1. Pb2SnSe2Te [P-3m1]: r²SCAN calculated max. energy gap near E_F 0.427 eV, calculated ε(lowest unoccupied) − ε(highest occupied) 0.427 eV
2. In₇As₂Sb₅ [P1], neutral Sb self-interstitial, 42-atom host supercell: r2SCAN+D4 (remark: doubtful: the moment doesn't fit the electron count, so bands are partly filled on this k-mesh) net spin magnetic moment per cell 0.750 μ_B, maximum local spin moment 0.181 μ_B
3. CuAg₃Hg₂Si₂S₈ [P1]: HSE06 volume 21.8 Å^3/atom
4. TaSn₃S₈ [P3̄m1], substitutional Se on the S site (site 4 of 4), on 1 of 24 sublattice sites: rVV10 DOS within ~0.4 eV of E_F 0.223 states/eV per atom
5. Zr₃GeO₈ [I4̄2m], substitutional Sr on the Zr site (8-fold site), on 1 of 6 sublattice sites: PBE0 calculated max. energy gap near E_F 3.854 eV, calculated ε(lowest unoccupied) − ε(highest occupied) 1.859 eV, net spin magnetic moment per cell 2 μ_B, maximum local spin moment 0.453 μ_B
6. TiV₄Mo₃ [P4/mmm], neutral vacancy on the Ti sublattice, 32-atom supercell, referenced to the pure elements: r²SCAN defect formation enthalpy ΔH_f 2.90 eV
7. B₄P₃As [I4̄2m]: HSE06 (remark: doubtful) electron band mass 0.29 m_0
8. Al2PAs [Pca21], (100) surface, 10.2 Å film: HSE06 average nearest-neighbor distance ⟨d_NN⟩ 2.342 Å, slab thickness between the outermost nuclei 8.907 Å, smallest interatomic separation 2.266 Å
9. IrRh₂Pt(112̄0) [R3̄m], d_slab = 5.4 Å: r²SCAN E_vac − E_F 5.01 eV
10. La₈AgGa₂(100) [C2/m], d_slab = 18.1 Å: r²SCAN average nearest-neighbor distance ⟨d_NN⟩ 3.148 Å, slab thickness between the outermost nuclei 16.09 Å, smallest interatomic separation 3.035 Å
11. YTlSeTe [P-6m2], (11-20) surface, 10.5 Å film: HSEsol (remark: doubtful: it includes the strain energy of another functional's geometry) specific surface energy 0.54 J m-2
12. AuInTe₂(001) [I4̄2m], d_slab = 6.9 Å: HSE06 specific surface energy 0.04 J m-2
13. BaAu₂GaSi [P4/nmm], neutral vacancy on the Ga sublattice, 30-atom host supercell: PBEsol DOS within ~0.4 eV of E_F 0.535 states/eV per atom
14. Ti₂PdSi₂ [C2/m], substitutional As on the Si site (next to 3 Pd, 1 Si and 5 Ti), on 1 of 12 sublattice sites: PET-MAD-S 1.6 (machine-learned potential) ΔE_sub 0.44 eV
15. Zn2CdInGa2 [P4mm]: r²SCAN mass per unit volume 7.211 g cm⁻³, average nearest-neighbor distance ⟨d_NN⟩ 2.685 Å, mean In–neighbor distance (5 nearest neighbors) 2.927 Å, mean Cd–neighbor distance (5 nearest neighbors) 2.927 Å
16. Nb2W2S5Se3 [Pm], As substituting for S (site 2 of 5), 1 in 10: rVV10 DOS within ~0.4 eV of E_F 0.576 states/eV per atom
17. Zr₂PbC MAX phase, neutral vacancy on the Pb sublattice, 32-atom host supercell: r²SCAN DOS within ~0.4 eV of E_F 0.445 states/eV per atom
18. Ta₂Cr₂O₁₁ [R3̄m], 2D form, 2-layer stack: LDA+U electron band mass 0.65 m_0
19. Hf₃Ru₄Al [R3̄m], neutral vacancy on the Ru sublattice (14-fold site), 32-atom supercell, referenced to the pure elements: r²SCAN defect formation enthalpy ΔH_f 2.77 eV
20. Sr₂Pt₂In(010) [C2/c], d_slab = 11.9 Å: PBEsol E_vac − E_F 3.06 eV
21. Ta₄MoS₃Se₇ [Cm], substitutional As on the S site (site 3 of 3), on 1 of 9 sublattice sites: r2SCAN+D3(BJ) unit-cell parameter a 5.865 Å, b-axis length 3.386 Å, c lattice constant 31.61 Å, average bond length at the dopant site (3 nearest neighbors) 2.547 Å, change in average atomic volume 0.115 %
22. Ru₃CoRh₂Al₆ [Cmmm], neutral vacancy on the Ru sublattice (site 2 of 2), 36-atom host supercell: r²SCAN DOS within ~0.4 eV of E_F 0.417 states/eV per atom
23. Y₄SnN₂S [P6̄m2], neutral vacancy on the N sublattice, 32-atom supercell, referenced to the pure elements: LDA (remark: doubtful: it includes the strain energy of another functional's geometry) defect formation enthalpy ΔH_f 5.33 eV
24. thallium monotelluride (TlTe) [C2/c], substitutional Si on the Tl site, on 1 of 16 sublattice sites: PET-OMat-S (machine-learned potential) ΔE_sub 1.15 eV